DFT (r2SCAN) gives Rb3PdF5 (space group P4/mbm) an electrons per atom (filled shells, Rb 4p) of 6.0, a band centre from the valence band top (filled shells, Rb 4p) of -8.60 eV, an electrons per atom (filled shells, Pd 4d) of 8.4, a band centre from the valence band top (filled shells, Pd 4d) of -1.11 eV, an electrons per atom (filled shells, F 2p) of 5.7 and a band centre from the valence band top (filled shells, F 2p) of -2.77 eV.
hybrid DFT (HSE06) gives RbMn₂PuBr₈ (space group P3̄) a calculated least direct gap of 3.20 eV.
DFT (r2SCAN) predicts that Mn₂IrGe (space group P4/mmm) has a magnetic moment of 0.00 μB/atom.
DFT (r2SCAN) predicts that CuGe₁₃Si₁₇P (space group Pm) has a states at the Fermi level of 0.088 per eV per atom.
DFT (r2SCAN) gives layered double perovskite La₂CuSnO₆ a distance to the next valence band of its spin of 0.19 eV.
DFT (r2SCAN) predicts that TiRuRhPt (space group Pmmm) has a mean interband ε2 from 800 to 2500 nm of 35.
r²SCAN+U gives SrCoO₃ (space group C2/c) an electron density of states mass of 18 m_e, an effective density of conduction states at 300 K of 1.9e+21 per cm³, a distance to the next conduction band of its spin of 0.00 eV, a hole mass of 4.8 m_e, a hole density of states mass of 5.5 m_e and an effective density of valence states at 300 K of 3.2e+20 per cm³.
DFT (r2SCAN) gives La₂MgGa (space group P4/mmm) a colour CIELAB (L*) of 82, a colour CIELAB (a*) of 0.00, a colour CIELAB (b*) of -1 and a colour CIELAB (C*) of 1.
DFT (r2SCAN) predicts that Co₅RhGa₆ (space group Cmmm) has a magnetic moment of 0.02 μB/atom.
r²SCAN+U gives MgZnMnF₆ (space group P3̄1c) a magnetic moment of 0.00 μB/atom.
DFT (r2SCAN) predicts that SrPt₆P₂ (space group Pa3̄) has an absorption of a small sphere in water (400 to 700 nm) of 16 μm²/μm³ and an absorption of a small sphere in water (700 to 1350 nm) of 4.9 μm²/μm³.
DFT (r2SCAN) gives Zr₂Ag₃Au₂ (space group Cmmm) an electrons per atom (filled shells, Zr 4d) of 3.2, a band centre from the Fermi level (filled shells, Zr 4d) of -2.08 eV, an electrons per atom (filled shells, Ag 4d) of 9.8, a band centre from the Fermi level (filled shells, Ag 4d) of -4.77 eV, an electrons per atom (filled shells, Au 5d) of 9.5 and a band centre from the Fermi level (filled shells, Au 5d) of -5.28 eV.
DFT (r2SCAN) predicts that Ca₄ScAg₅ (space group P4/mmm) has a plasma frequency of 5.19 eV, a rms Fermi velocity of 5.61 ×10⁵ m/s, a resistivity times mean free path of 11.3 ×10⁻¹⁶ Ω m², a lowest plasma frequency of 4.62 eV, a highest plasma frequency of 5.45 eV and a resistivity times mean free path along best axis of 10.6 ×10⁻¹⁶ Ω m².
r²SCAN+rVV10 gives C₁₂H₄CoS₁₂ (space group P1̄) a nearest neighbours (C–H) of 1.08 Å, a nearest neighbours (C–C) of 1.34 Å, a nearest neighbours (C–S) of 1.71 Å and a nearest neighbours (Co–S) of 2.20 Å.
r²SCAN+rVV10 gives (NH₄)₂TiP₄O₁₃ (space group P1̄) an electron mass (along a) of 9.2 m_e.
r²SCAN shifted to the HSE06 gap gives Cd₄Be₃Si₃O₁₂Se (space group P4̄3n) a refractive index at long wavelengths of 1.78, an electronic permittivity of 3.16, a refractive index at 589 nm of 1.81, a Abbe number of 34, an onset of direct absorption at 1 per μm of 4.47 eV and a calculated onset above band gap of 0.06 eV.